Crystal & System & Functional & Remark & net charge on the attacked Sr by Bader partitioning [e] & net Bader charge on the departing O [e] & Bader effective charge of the N atom originating from the molecule [e] & Bader charge on the transferred H atom [e] \\
\hline
amorphous phase of SrTiO3 & reaction Sr-O + NH3 → Sr-NH2 + H-O of one molecule with one Sr-O bond, representative site with a 2.5 Å Sr–O bond, target Sr bound to 8 O, leaving O bound to 1 Ti and 3 Sr inclined at 94°, 106° and 114° to the bond, initial state with the molecule adjacent & r2SCAN+rVV10 & a learned potential made the glass; other bonds change too & 1.60 & -1.26 & -1.36 & 0.47 \\